DFT results

| Formula | System | Functional | Remark | Result |
|---|---|---|---|---|
| In-Ga-O in the amorphous phase (In:Ga at. ratio 2:1) | In atom (bonded to 6 O; 3.56 Å from the defect) at an O vacancy (charge 0; the missing O was bonded to 2 In and 1 Ga; nearest metals In at 1.6 Å, Ga at 1.7 Å, In at 2.6 Å, In at 3.3 Å and In at 3.6 Å) | DFT (r2SCAN) | such values missed their lab check, which had only other elements; a learned potential made the glass | indium-115 quadrupolar coupling C_Q 54 MHz; ηQ 0.59 |
| amorphous In2O3 | In atom (bonded to 6 O; 3.68 Å from the defect) at interstitial H (charge +1; as a hydroxyl; nearest metals In at 2.4 Å, In at 2.7 Å, In at 2.7 Å, In at 2.8 Å and In at 2.8 Å) | DFT (r2SCAN) | such values missed their lab check, which had only other elements; a learned potential made the glass | indium-115 quadrupolar coupling C_Q 153 MHz; ηQ 0.70 |
| In-Ga-O in the amorphous phase (In:Ga at. ratio 3:1) | In atom (bonded to 5 O; 2.85 Å from the defect) at interstitial H (charge -1; as H on metal; nearest metals In at 1.8 Å, In at 2.1 Å, In at 2.8 Å, In at 2.9 Å and In at 3.5 Å) | DFT (r2SCAN) | such values missed their lab check, which had only other elements; a learned potential made the glass; usually not the lowest form at this charge | indium-115 quadrupolar coupling C_Q 178 MHz; ηQ 0.64 |
| In-Zn-O in the amorphous phase (In:Zn at. ratio 5:1) | In atom (bonded to 5 O; to 6 O without the defect; 2.47 Å from the defect) at an O vacancy with one H 2.8 Å away (charge -1; as H on metal; the missing O was bonded to 2 In and 1 Zn; the metals nearest to the vacant site are In at 1.8 Å, Zn at 1.9 Å, In at 2.5 Å, Zn at 2.7 Å and In at 3.6 Å) | HSE06 on r²SCAN geometries | such values missed their lab check, which had only other elements; a learned potential made the glass; it may ionize in a larger cell; metals trap two of the electrons, and in HSE06 such forms are almost never as stable as charge +1 | indium-115 quadrupolar coupling C_Q -296 MHz |
| In-Zn-O in the amorphous phase (In:Zn at. ratio 1:1) | In atom (bonded to 6 O at 2.11 to 2.30 Å), melt-quench model no. 6, without defects | r²SCAN with semicore states | such values missed their lab check, which had only other elements; a learned potential made the glass | indium-115 quadrupolar coupling C_Q 220 MHz |
| amorphous In-Ga-Zn-O (In:Ga:Zn = 3:2:1) | In atom (bonded to 5 O; 3.88 Å from the defect) at interstitial H (charge -1; as H on metal; nearest metals Zn at 1.8 Å, In at 1.9 Å, Ga at 2.6 Å, Ga at 3.0 Å and In at 3.0 Å) | HSE06 on r²SCAN geometries | such values missed their lab check, which had only other elements; a learned potential made the glass; usually not the lowest form at this charge | indium-115 quadrupolar coupling C_Q -140 MHz |
| In-Zn-O in the amorphous phase (In:Zn at. ratio 2:1) | In atom (bonded to 5 O and 1 H; to 6 O without the defect; 2.28 Å from the defect) at an O vacancy holding two H (charge 0; as two H on metals; the missing O was bonded to 4 In; nearest metals In at 1.7 Å, In at 2.4 Å, In at 2.4 Å, In at 2.8 Å and Zn at 3.7 Å) | HSE06 on r²SCAN geometries | such values missed their lab check, which had only other elements; a learned potential made the glass; includes a lasting rearrangement of the glass | indium-115 quadrupolar coupling C_Q 273 MHz |
| amorphous In-Zn oxide (In:Zn = 1:2) | In atom (bonded to 5 O; 3.58 Å from the defect) at an O vacancy holding one H (charge -1; as H on metal; the missing O was bonded to 1 In and 3 Zn; nearest metals Zn at 1.9 Å, Zn at 2.1 Å, In at 2.3 Å, Zn at 2.4 Å and Zn at 2.8 Å) | HSE06 on r²SCAN geometries | such values missed their lab check, which had only other elements; a learned potential made the glass; it may ionize in a larger cell; metals trap two of the electrons, and in HSE06 such forms are almost never as stable as charge +1; the sign means little, as η is near 1 | indium-115 quadrupolar coupling C_Q 174 MHz |
| amorphous In-Ga-Zn-O (In:Ga:Zn = 2:3:1) | In atom (bonded to 5 O; 3.46 Å from the defect) at an O vacancy holding one H (charge +1; as H on metal; the missing O was bonded to 1 In and 2 Ga; nearest metals Ga at 1.6 Å, In at 2.5 Å, Ga at 2.8 Å, Ga at 2.8 Å and In at 3.2 Å) | HSE06 on r²SCAN geometries | such values missed their lab check, which had only other elements; a learned potential made the glass; includes a lasting rearrangement of the glass | indium-115 quadrupolar coupling C_Q -257 MHz |
| In-Ga-O in the amorphous phase (In:Ga at. ratio 1:2) | In atom (bonded to 5 O; to 6 O without the defect; 2.28 Å from the defect) at an O vacancy (charge +2; the missing O was bonded to 3 In and 1 Ga; nearest metals In at 2.3 Å, In at 2.3 Å, Ga at 2.5 Å, In at 2.9 Å and Ga at 3.6 Å) | DFT (r2SCAN) | such values missed their lab check, which had only other elements; a learned potential made the glass; includes a lasting rearrangement of the glass | indium-115 quadrupolar coupling C_Q 179 MHz; ηQ 0.52 |